Simulation summary

| Crystal | Space group | Functional | Directional harmonic mean hole mass ⟨1/mh*⟩⁻¹ [m_0] |
|---|---|---|---|
| CIn2S | P-4m2 | LDA | 0.120 |